Calculated properties

| Compound | Symmetry | System | Functional | Remark | Ionization potential (IP) [eV] |
|---|---|---|---|---|---|
| Cs2AgNbS4 | Fddd | (010) surface, 14.1 Å film | PBEsol | - | 4.68 |
| MgSnBi₂(110) slab | I4̄2d, No. 122 | 11.9 Å thick layer | HSE06 | - | 4.68 |
| Li₂SrSnSe₄(100) slab | I4̄2m, No. 121 | 7.0 Å thick layer | r²SCAN+SOC | - | 6.50 |
| PuOBr | P4/nmm | (100) surface, 4.0 Å film | HSE06 | - | 5.54 |
| Cu2HgGeS3Se | Cm | (010) surface, 7.8 Å film | r²SCAN | - | 5.83 |
| ZnInAsTe(112̄0) slab | R3m, No. 160 | 10.7 Å thick layer | HSE06 | - | 5.48 |
| calcium magnesium oxide (CaMgO₂) | - | (010)-oriented film, t ≈ 9 Å, outermost Mg atoms replaced with Cd | r²SCAN | - | 4.01 |
| Na₄LiI₅(100) slab | Immm, No. 71 | 6.7 Å thick layer | optB88-vdW | - | 5.25 |
| InMnGaF₆(112̄0) slab | P312, No. 149 | 10.9 Å thick layer | HISS | - | 7.39 |
| BeCd₃S₂Te₂(112̄0) slab | R3m, No. 160 | 10.5 Å thick layer | PBEsol | - | 5.43 |
| Ga₄AlAs₄Sb(112̄0) slab | R3m, No. 160 | 4.1 Å thick layer | HSE06 | - | 5.64 |
| Mg₃S₂Se(100) slab | Immm, No. 71 | 7.4 Å thick layer | PBEsol | - | 5.19 |
| K₃F₂Br(100) slab | Immm, No. 71 | 10.7 Å thick layer | r²SCAN+SOC | - | 5.06 |
| TiS2 | C2/m | sheet, 3 layers | r²SCAN | - | 6.05 |
| Sc₃Ga₂N₅(001) slab | Immm, No. 71 | 7.7 Å thick layer | r²SCAN+SOC | - | 3.01 |
| ScNiP(010) slab | Pnma, No. 62 | 7.4 Å thick layer | r²SCAN | - | 3.90 |
| Cd₂Zn₃S₅(100) slab | C2, No. 5 | 8.8 Å thick layer | HISS | - | 6.59 |
| Rb₂OsF₆(110) slab | Fm3̄m, No. 225 | 12.2 Å thick layer | r²SCAN+D3(BJ)-ATM | - | 4.65 |
| Li₂TeCl₆ | P3̄1m, No. 162 | 2D sheet, layer number N = 1 | PBEsol+D3(BJ) | - | 7.26 |
| Ag2HgGeSe2Te2 | Fmm2 | (110) surface, 15.3 Å film | LDA | - | 5.33 |
| Cd₂HgSSe₂(112̄0) slab | P3m1, No. 156 | 6.4 Å thick layer | HSE06 | - | 6.09 |
| nickel metavanadate (NiV₂O₆) | Amm2, No. 38 | (010)-oriented surface, 5.3 Å thick layer | PBEsol+U | - | 7.68 |
| MgHf₂O₅(010) slab | Cmcm, No. 63 | 10.3 Å thick layer | LAK | - | 7.50 |
| BiNbO4 | C2/c | (010) surface, 16.8 Å film | r²SCAN+D3(BJ)-ATM | - | 7.59 |
| RbK₅As₂(112̄0) slab | P3m1, No. 156 | 5.8 Å thick layer | PBEsol | - | 1.99 |
| Ca₂LaSbO₆(001) slab | P2₁/c, No. 14 | 12.3 Å thick layer | r²SCAN+D4 | doubtful: the cells may differ in a second way, such as a distortion that only some of them made, so their differences needn't come from the stated change | 4.43 |
| Pb₂CdS₃(100) slab | Imm2, No. 44 | 8.4 Å thick layer | r²SCAN | - | 4.98 |
| MgZr₃Pt₂PdAl₂(110) slab | Amm2, No. 38 | 3.5 Å thick layer | r²SCAN+SOC | - | 3.75 |
| Mg₃HfTi₂N₆(010) slab | C2/m, No. 12 | 13.8 Å thick layer | r²SCAN | - | 4.53 |
| Sn2SSe3 | Cm | sheet, 1 layer | TASK | doubtful | 6.44 |
| InGeO3 | P-31m | (10-10) surface, 9.2 Å film | HSE06 | - | 6.26 |
| Pb₃SnSe₄ | - | (110)-oriented film, around 12 Å thick, {100} surface in the parent cubic setting | HISS | - | 4.52 |